DFT results

formula  space group  functional  ε_1 at 633 nm  ε_2 at 633 nm
AgLaMgZn  F-43m  r²SCAN  -10  16